Cd2LaTaN4 (I-4m2), at 3 GPa / MACE-MPA-0 (machine-learned potential) / V/N: 14.0 A^3/atom